DFT results

HSE06-D3(BJ)//r2SCAN+rVV10 predicts that the reaction Si3H8 → SiH(SiH3)2* + H* (opening one of the surface's Si-O bonds) on dried amorphous SiO2, with strained, exposed Si and 1.4 free OH per nm² (1.45 nm² cell) (remark: r2SCAN+rVV10 missed its lab check on barriers; one patch of a glass that a learned potential made; the slab has a lower form) has an activation barrier (from the adsorbed state) of 0.50 eV and a transition-state energy (relative to the separated reactants) of -0.25 eV.